YbCu₄Cd (F-43m), Cd_Yb⁰ defect, simulation box of 24 atoms | HSE (remark: doubtful) | density of states within about 0.4 eV of the Fermi level: 0.353 states/eV per atom
L12 Ni₃Si, Al_Ni defect, 1 in every 24 substituted | r²SCAN | density of states within about 0.4 eV of the Fermi level: 0.482 states/eV per atom
Pt2NiCu9 (P-3m1) | EV93 | density of states within about 0.4 eV of the Fermi level: 0.584 states/eV per atom
Pt2Te3 (C2/m), Ga substituting for Pt (next to 3 Pt and 3 Te), 1 in 12 | r²SCAN | density of states within about 0.4 eV of the Fermi level: 0.337 states/eV per atom
RbMnAs (P4/nmm), Mn_As⁰ defect, simulation box of 24 atoms | optB88-vdW (remark: doubtful: this method may have relaxed the cell to another structure than the given one) | density of states within about 0.4 eV of the Fermi level: 0.708 states/eV per atom | spin polarisation near the Fermi level: 7.28 % | net spin moment of the cell: 1.657 μB | largest spin moment on one atom: 3.146 μB
Pt₄GaSn (P4/mmm), Zn_Ga defect, 1 in every 4 substituted | HSE03 | density of states within about 0.4 eV of the Fermi level: 0.295 states/eV per atom
HfTiAsP (P63mc) | optB88-vdW | density of states within about 0.4 eV of the Fermi level: 0.366 states/eV per atom
Hf3Ta2S5Se5 (P3m1) | rev-vdW-DF2 | density of states within about 0.4 eV of the Fermi level: 0.326 states/eV per atom
Pd₂Au₂Al (I4/mmm), Sn_Al defect, 1 in every 5 substituted | r²SCAN | density of states within about 0.4 eV of the Fermi level: 0.304 states/eV per atom
La₃Rh₇Au₂ (C2/m), La_Au⁰ defect, simulation box of 36 atoms | HSE | density of states within about 0.4 eV of the Fermi level: 0.466 states/eV per atom
CaRuFeSi₂ (I-4m2) | TM | density of states within about 0.4 eV of the Fermi level: 0.746 states/eV per atom
TaFeGa₅ (P4/mmm) | TASK | density of states within about 0.4 eV of the Fermi level: 0.426 states/eV per atom
Hf₃Co₂Ga₄ (P3), Ga_Hf⁰ defect, simulation box of 27 atoms | LDA | density of states within about 0.4 eV of the Fermi level: 0.531 states/eV per atom
Hf₃VS₄Se₄ (Pm) | TM | density of states within about 0.4 eV of the Fermi level: 0.309 states/eV per atom | spin polarisation near the Fermi level: 71.89 % | largest spin moment on one atom: 1.253 μB
Sb₃Te₂Se₂ (C2/m), S_Te defect, doped with 25% sulfur | mTASK | density of states within about 0.4 eV of the Fermi level: 0.285 states/eV per atom
Si7C5 (Pm) | r²SCAN | density of states within about 0.4 eV of the Fermi level: 0.148 states/eV per atom
SnPt₃S₅Te₃ (P1) | r2SCAN+D3(BJ) | density of states within about 0.4 eV of the Fermi level: 0.199 states/eV per atom
Mg6IrBi2 (P31m) | GGA-PBEsol | density of states within about 0.4 eV of the Fermi level: 0.334 states/eV per atom
CuGa₄Al (I4/mcm), In_Ga defect, doped with 12.5% indium | LDA | density of states within about 0.4 eV of the Fermi level: 0.320 states/eV per atom
Ti₄Co₇Ge₆ (Im-3m), Bi_Ge defect, 1 in every 12 substituted | HSEsol | density of states within about 0.4 eV of the Fermi level: 0.539 states/eV per atom
Sc₃Rh₇P₄ (C2/m), Va_Rh⁰ defect (site 2 of 4), simulation box of 28 atoms | HSE | density of states within about 0.4 eV of the Fermi level: 0.367 states/eV per atom
TaW₃S₃Se₅ (Cm), Ta_W⁰ defect (next to 1 S and 5 Se), simulation box of 24 atoms | HSE | density of states within about 0.4 eV of the Fermi level: 0.330 states/eV per atom
InAu7Ge2 (I4/mmm) | r2SCAN+SOC | density of states within about 0.4 eV of the Fermi level: 0.351 states/eV per atom
Zr₃Ta₅C₈ (C2/m), Ta_Zr⁰ defect (site 2 of 2), simulation box of 48 atoms | r²SCAN | density of states within about 0.4 eV of the Fermi level: 0.268 states/eV per atom